DFT results

| Compound | Symmetry | System | Functional | Result | measured |
|---|---|---|---|---|---|
| ZrVMo | Imma | (013) surface | r2SCAN | work function Φ 3.80 eV | - |
| Hf2Al4C5 | R-3m | - | r2SCAN | volume per atom 11.8 Å³ per atom | - |
| ZrSbSe | Immm, #71 | - | HSE06+D3 | magnetic moment 0.00 μ_B/atom | - |
| V4O13P2 | P1, #1 | - | r²SCAN+U | bulk modulus B0 116 GPa | - |
| Ni4ThDy | Pmmm, #47 | - | r2SCAN | bulk modulus B0 118 GPa | - |
| Li6MgH8 | Fm-3m | - | r2SCAN | E_f -0.41 eV atom⁻¹ | - |
| AlNi3O6 | P-3m1, #164 | - | r²SCAN+DMFT at 600 K | share of the density of states projected onto magnetic ions at the poorer edge of that gap 0.00 % | - |
| ZnLi4N2 | Immm, #71 | - | AFQMC on cohesion (against r²SCAN) | auxiliary-field quantum Monte Carlo correction to the cohesive energy 0.01 eV atom⁻¹ | - |
| CaLaCrVO6 | Pc | - | r²SCAN+rVV10 | bulk modulus B0 197 GPa | - |
| Mg2Si2SbP3 | C2 | - | r2SCAN | magnetic moment 0.00 μ_B/atom | - |
| SrRhGe2 | Cmcm | - | r2SCAN | theoretical density 6.60 g/cc; energy relative to competing phases 49 meV atom⁻¹; cohesive energy (E_coh) 4.44 eV atom⁻¹; DOS(EF) 0.45 per eV per atom | - |
| GaCoMn | I4mm, #107 | - | r2SCAN | theoretical density 7.94 g/cc; energy relative to competing phases -6 meV atom⁻¹; cohesive energy (E_coh) 3.85 eV atom⁻¹; DOS(EF) 0.17 per eV per atom | - |
| Al3Y12O5 | Ia-3d, #230 | - | r2SCAN | modulus of rigidity (G) 38.4 GPa; modulus of elasticity in tension 98 GPa | - |
| Sc2MnNiO6 | R3, #146 | - | r²SCAN+U | theoretical density 4.72 g/cc; energy relative to competing phases 75 meV atom⁻¹ | - |
| V3GaC2 | P63/mmc | - | PBEsol | calculated band gap 0.00 eV | - |
| Y3C2 | C2/m | - | r2SCAN | calculated band gap 0.00 eV | - |
| Al4Mn3 | Immm, #71 | - | r2SCAN | E_f -0.18 eV atom⁻¹ | - |
| BABF | P63/m, #176 | - | diffusion Monte Carlo on cohesion (with LDA's fixed nodes, against r²SCAN+rVV10) | ΔE_coh (DMC − DFT) -0.08 eV atom⁻¹ | - |
| LiRb2Sb | Cmcm, #63 | - | AFQMC on cohesion (with the RPA's size correction) | AFQMC cohesive energy 2.07 eV atom⁻¹; ratio of the correlation contribution to the total cohesive energy 49 % | - |
| AlFe3Sc2 | P63/mmc, #194 | - | r2SCAN | E_f -0.26 eV atom⁻¹ | - |
| ZrMnO3 | R-3, #148 | - | r²SCAN+U | largest site-resolved magnetic moment 4.23 μB; net magnetization 0.00 T; energy of the lowest non-ferromagnetic order relative to the ferromagnetic state -11 meV per magnetic atom | - |
| HgAg2SiTe4 | I-42m, #121 | - | derived from r²SCAN and from the RPA on formation and cohesion (on r²SCAN's orbitals) | formation energy difference (RPA − DFT) 0.025 eV atom⁻¹ | - |
| cadmium gallate | Imma, #74 | - | r2SCAN | theoretical density 6.60 g/cc; cohesive energy (E_coh) 4.33 eV atom⁻¹ | CdGa2O4 (spinel, Fd-3m): density 6.62 g/cm³ (X-ray density) |
| Al2GeTe | I-42d, #122 | gap: HSE06, wavelength: 589, thickness: 500 | an independent-particle absorption spectrum (r²SCAN, shifted to HSE06's gap) | calculated absorption onset relative to the band gap 0.71 eV; refractive index at 589 nm 3.65; birefringence Δn at 589 nm 0.019 | - |